{"formula": "CoCu2", "case": "(001) film, about 11 Å thick, with Ru for the outermost Cu", "xc": "BLYP", "vacuum work function [eV]": 4.90}
{"formula": "WIrO4", "sg": "P21/c", "xc": "r2SCAN", "remark": "doubtful", "density of electronic states g(E) within roughly 0.4 eV on either side of the Fermi level [states/eV per atom]": 0.460}
{"formula": "In2Ga2AsPSb2", "sg": "No. 6", "xc": "PET-OMat-S+D3(BJ) (machine-learned potential)", "mixing energy relative to GaInAsSb and GaInPSb in the P3m1 structure [meV atom⁻¹]": 0.190}
{"formula": "sinoite (Si2N2O)", "case": "neutral silicon vacancy, 30-atom supercell, referenced to the pure elements", "xc": "PBE+D4", "remark": "doubtful: it includes the strain energy of another functional's geometry", "energy of formation [eV]": 12.40}
{"formula": "Nb3C2I", "sg": "P-3m1", "case": "W substituting for Nb (3-fold site), 8.33% W", "xc": "PBEsol", "density of electronic states g(E) within roughly 0.4 eV on either side of the Fermi level [states/eV per atom]": 0.498}
{"formula": "AlGaCu2O4", "sg": "No. 164", "case": "cadmium replacing gallium, 1 out of 4", "xc": "PBE", "remark": "doubtful: it includes the strain energy of another functional's geometry", "substitutional energy [eV]": 3.62}
{"formula": "AlGaAsSb", "sg": "No. 160", "xc": "MACE-MPA-0 (machine-learned potential)", "E_f [eV/atom]": -0.28}
{"formula": "ZrSe2", "sg": "No. 14", "xc": "GFN1-xTB (tight binding)", "cell volume per atom [Å^3/atom]": 23.3}